Calculated properties

wurtzite-structure AlN containing 8.33 at.% strontium and 8.33 at.% hafnium relative to total cations, fully relaxed, single Al40Sr4Hf4N48 SQS, single domain by DFT-LDA (remark: not checked against measurements) -> elastic constant C11 310 GPa, elastic constant C12 138 GPa, elastic constant C13 117 GPa, elastic constant C33 285 GPa, elastic constant C44 91 GPa